DFT results

Crystal, Space group, Theory, "E_mix (ref. CsAcTe2 and CsYTe2, both P63/mmc) [meV atom⁻¹]"
AcCs4Te8Y3, C2/m, DFT (PBEsol), 11.65